Calculated properties

formula, case, functional, remark, result
NH2NH(ads) on F-precovered Mo(321) with an F areal density of 10.8 × 10^14 cm⁻², lateral cell area: 1.11 nm², rev-vdW-DF2, this method missed its lab check on clean surfaces, ΔE_form (ref. NH3(g) and H2(g)) 0.43 eV; change in adsorption energy relative to the clean surface (positive = weaker binding) 0.78 eV
substitutional Ga on an Hf site near the amorphous HfO2/amorphous InGaZnO4 interface, "1.7 Å into the amorphous HfO2 from interface 2, at a site bonded to 6 O, Fermi level at the VBM of amorphous InGaZnO4, against α-Ga and hcp Hf", hybrid DFT (HSE06), one site in one model; a hybrid's energy for a metal is a doubtful reference; not checked against measurements, E_f (q = +1) 4.82 eV; E_f (q = 0) 7.00 eV; E_f (q = -1) 8.57 eV